Computed values

When AgPb2Br5 (C2/c) is calculated with DFT (PBEsol), the formation energy from the elements is -0.9 eV per atom.
When A-type lanthana is calculated with r2SCAN+D3(BJ), the total (electronic + ionic) dielectric constant is 25. When it is measured, the static permittivity is 30 (approximate value).
We ran DFT (r2SCAN) on NaTi2BiO6 (R3) and found that its total (electronic + ionic) dielectric constant is 79. In the lab, Bi0.5Na0.5TiO3 (alloy, perovskite, rhombohedral, R3c) shows a static permittivity of 705 (ceramic, 298 K, at 100 kHz, 95% dense, LCR meter).
When AlAs2Ga3P2 (R3m) is calculated with DFT (r2SCAN), the average volume per atom is 22 Å³ per atom.
We ran DFT (PBEsol) on Al2LaSc (P4/mmm) and found that its direction-averaged ρλ is 18.74 10⁻¹⁶ Ω m², its in-plane ρ0 × λ (⊥ c) is 17.33 10⁻¹⁶ Ω m², its ρλ figure of merit for c-axis transport is 22.37 10⁻¹⁶ Ω m² and its Poisson's ratio (Voigt–Reuss–Hill average) is 0.259.
We ran HISS on HgMg2STe2 (Imm2) and found that its theoretical bandgap energy is 2.1 eV.
We ran DFT (PBEsol) on CdLi2Se3SnTe (Cm) and found that its compression modulus is 32 GPa.
We ran HSEsol on Mg2O6ScTa (R3) (+0.75% biaxial strain in the (0001) plane) and found that its theoretical minimum direct band gap is 6.122 eV.
When AsB4N2P (P3m1) is calculated with DFT (PBEsol), the lowest ω_opt(Γ) (< 0 if imaginary) is 145.3 cm⁻¹.
When C2SiZr (P3m1) is calculated with DFT (PBEsol) (remark: doubtful), the directionally averaged hole effective mass (harmonic mean) is 0.354 m₀.
We ran PET-OMAD-S (machine-learned potential) on HfN2OTi (I4mm) and found that its compression modulus is 164 GPa.
We ran DFT (r2SCAN) on CdSe2Te3Zn4 (R3m) (+2% uniaxial strain along [1-100], other dimensions held) and found that its lowest ω_opt(Γ) (< 0 if imaginary) is 26.67 cm⁻¹.
We ran r2SCAN+rVV10 on Pt2S4Se2Sn (P3m1) (remark: doubtful: it includes the strain energy of another functional's geometry) and found that its formation energy from the elements is -0.5 eV per atom.
When As2BiO8Sc (Pnc2) is calculated with HISS (remark: doubtful), the effective mass of electrons is 2.20 m₀.
When Cu3PSSe3 (Cm) is calculated with PBE0, the theoretical bandgap energy is 2.2 eV.
We ran DFT (PBEsol) on Mg2O3Ta (P-3m1) and found that its formation energy from the elements is -2.3 eV per atom.
When Al2AsP (Pmc21) (at 6 GPa) is calculated with GLLB-SC, the theoretical bandgap energy is 2.8 eV.
We ran DFT (PBEsol) on AgCdCuS2SnTe2 (C2) and found that its Hill-averaged shear modulus GH is 16.88 GPa, its polycrystalline Young's modulus (Hill) is 45.92 GPa, its Poisson's ratio (Voigt–Reuss–Hill average) is 0.360, its polycrystalline P-wave velocity is 3.681 km/s, its polycrystalline shear wave velocity is 1.722 km/s and its Debye temperature ΘD from the average sound velocity is 194.0 K.
We ran DFT (r2SCAN) on F5PdRb2 (P4/mmm) (+2.4% biaxial strain in the (100) plane, other dimensions held) and found that its density of states within about 0.2 eV of the Fermi energy is 0.073 states/eV per atom, its ΔE vs. the undeformed cell is 5.701 meV atom⁻¹ and its average in-plane stress (tensile positive) is 1.839 GPa.
When Al4As4MgSe (R3m) (on the lattice of CdAl4As4Se) is calculated with B3PW91, the theoretical minimum direct band gap is 2.752 eV.
We ran hybrid DFT (HSE06) on As3Ba4O14Sb (C2/m) (remark: doubtful: it includes the strain energy of another functional's geometry) and found that its energy relative to the composition-weighted average of Ba2Sb2O7 and Ba2As2O7 in their Imma forms is -16.07 meV atom⁻¹.
We ran DFT (r2SCAN) on Cd3HgTe4 (R3m) (+1.5% uniaxial strain along [1-100]) and found that its average volume per atom is 35 Å³ per atom.
When SnTe4Ti (P3m1) (+0.75% biaxial strain in the (0001) plane) is calculated with rVV10, the average volume per atom is 31 Å³ per atom.
When Cu3InPd2 (P-62m) (on the lattice of Au2Cu3In) is calculated with rSCAN, the density of states within about 0.2 eV of the Fermi energy is 0.340 states/eV per atom.